* PtCoNiSi6 in Imm2: LDA calculated energy band gap 0.0 eV